DFT results

Within r²SCAN+rVV10, a polar o-phase (Pca21) HfO<sub>2</sub> (010) film with 2 layers of metal ions and vacuum on both sides (polar c axis, coverage of 2 H<sub>2</sub>O per 26 Å² on each face) (remark: not checked against measurements) is found to have an expansion (+) or contraction (−) of the 1–2 cation layer spacing relative to bulk (numbering starts at the outermost layer, both faces averaged) of -1.4 %.
Within r²SCAN+rVV10, a free-standing (110) thin film of cubic zinc blende ZnO (space group F-43m), 10 cation layers thick (2×2 slab with HF adsorbed on both sides, 3 per 58 Å² on each, indexed to a 4.5 × 4.5 × 4.5 Å cell) (remark: not checked against measurements) is found to have an expansion (+) or contraction (−) of the 1–2 cation layer spacing relative to bulk (numbering starts at the outermost layer, both faces averaged) of 9.1 %, an expansion (+) or contraction (−) of the 2–3 cation layer spacing relative to bulk (numbering starts at the outermost layer, both faces averaged) of -3.4 %, an expansion (+) or contraction (−) of the 3–4 cation layer spacing relative to bulk (numbering starts at the outermost layer, both faces averaged) of 1.3 %, an expansion (+) or contraction (−) of the 4–5 cation layer spacing relative to bulk (numbering starts at the outermost layer, both faces averaged) of -0.9 % and an expansion (+) or contraction (−) of the 5–6 cation layer spacing relative to bulk (numbering starts at the outermost layer, both faces averaged) of 0.7 %.
Within r²SCAN+rVV10, a free-standing (011) film of 8 cation layers cut from polar orthorhombic (Pca21) Hf0.5Zr0.5O2 (polar axis c, Hf and Zr in alternate planes, with 3 H2O taken up on each face and 1 × (H⁺ taken off on the positive face and H⁺ added on the negative face) per 37 Å² cell) (remark: not checked against measurements) is found to have an interlayer relaxation between cation layers 1 and 2 relative to the bulk (numbered from the positive polar surface) of -8.7 %, an interlayer relaxation between cation layers 2 and 3 relative to the bulk (numbered from the positive polar surface) of 2.1 %, an interlayer relaxation between cation layers 3 and 4 relative to the bulk (numbered from the positive polar surface) of -1.5 %, an interlayer relaxation between cation layers 4 and 5 relative to the bulk (numbered from the positive polar surface) of 0.6 %, an interlayer relaxation between cation layers 5 and 6 relative to the bulk (numbered from the positive polar surface) of -0.4 % and an interlayer relaxation between cation layers 6 and 7 relative to the bulk (numbered from the positive polar surface) of 1.1 %.